{"compound": "4-atom Al cluster on the clean buckled-dimer Si(100)-p(2×2) surface", "system": "adsorption only, no surface reaction", "method": "PBEsol", "remark": "the same calculation in r2SCAN+rVV10 missed its lab check", "relative energy of the upright or heaped isomer with respect to the flat-lying isomer [eV]": 1.88}
{"compound": "monoclinic zirconia", "system": "F_O–Sc_Zr pair, most stable geometry for each charge state", "method": "DD-r²SCAN", "remark": "the supercell may bias an open shell's anisotropy; not checked against measurements", "change in formation energy per unit tensile biaxial strain in the (001) plane for charge state +1 with the Fermi level at the valence band maximum [meV/%]": 10, "formation energy change per unit tensile strain under [100] uniaxial stress, q = +1, EF at the valence band maximum [meV/%]": 16}
{"compound": "rhodium silicide", "space_group": "Pnma, no. 62", "system": "vacancy-assisted nickel migration, Rh sublattice, paired with V_Rh, lattice parameters b < a < c, rich limits at the elemental references or the onset of spontaneous vacancy formation, other compounds not considered", "method": "PBEsol on r²SCAN geometries", "remark": "the same calculation in r2SCAN missed its lab check; diffusion in real samples may be far faster", "activation energy for diffusion including vacancy formation in the rhodium-rich limit [eV]": 5.47, "activation energy for diffusion including vacancy formation in the silicon-rich limit [eV]": 3.70}
{"compound": "atomic H adsorbed on Si-terminated NiSi2(111) precovered with 1.7 PF3 per nm²", "system": "1.15 nm² cell", "method": "rev-vdW-DF2", "remark": "an adsorbed state may be short-lived", "nearest surface Si distance from adsorbate H [Å]": 1.51}